H/Si(100)-(2×1) at 1 ML coverage (one H on each dimerized Si), band of the antisymmetric N-C stretch of CH3 bonded to N (2 modes per cell) at the reacting site after the step Si-H* + HfCp(NMe2)3 → Si-Hf(C5H5)(NMe2)2* + HNMe2, lateral cell size 1.2 nm² by r²SCAN+rVV10 (remark: not checked against measurements; the product may have lower forms) -> infrared intensity per cell for polarization perpendicular to the surface 15 km/mol
amorphous InGaZnO4 with 6.9 OH per nm², band of the O-H stretch of weakly hydrogen-bonded OH bonded to two Zn (one mode per cell) at the reacting site after the step O-H* + O-MoO2Cl* → (O)2MoO2* + HCl (earlier: MoO2Cl2 binds at O-H and loses Cl as HCl), 1.2 nm² cell by r²SCAN+rVV10 (remark: not checked against measurements; one small patch, and a learned potential made the glass; the product may have lower forms) -> infrared intensity per cell for polarization perpendicular to the surface 11 km/mol
a-SiO2 surface at a coverage of 4.1 OH/nm², band of the scissor of CH2 bonded to two C (2 modes per cell) at the reacting site after the step O-H* + SiMe3(NC4H8) → O-SiMe2(NC4H8)* + CH4, lateral cell size 1.5 nm² by rev-vdW-DF2 (remark: not checked against measurements; one small patch, and a learned potential made the glass; the product may have lower forms) -> infrared intensity per cell for polarization perpendicular to the surface 0.0 km/mol
a-HfO2 surface at a coverage of 6.7 OH/nm², band of the bend of OH bonded to two Hf (mixed with the antisymmetric Hf-O stretch of O bonded to two Hf; the 4th highest in wavenumber of 5 such; one mode per cell) at the reacting site before the step O-HfCl3* + H2O → O-HfCl2(OH)* + HCl (earlier: HfCl4 binds at O-H and loses Cl as HCl), lateral cell size 1.2 nm² by rev-vdW-DF2 (remark: not checked against measurements; one small patch, and a learned potential made the glass) -> infrared intensity per cell for polarization perpendicular to the surface 44 km/mol